Simulation summary

Formula & Case & Theory & Remark & Mo 3d5/2 binding energy (referenced to the Fermi level, calibrated to one measured line) [eV] & Mo 3d5/2 core-level shift with respect to the substrate line [eV] \\
\hline
Mo(110) (clean surface) & surface Mo atom (bonded to 10 Mo, and to C of the adsorbate; level with the adsorbate-free surface's top heavy atom) beside intact adsorbed Ru(EtCp)2, surface concentration Γ = 0.89 nm⁻² & RPBE ΔSCF on r2SCAN+rVV10 geometries & its lab check passed, but had no case like this; partly dissociated, with a bond stretched by over 18% & 227.69 & -0.21 \\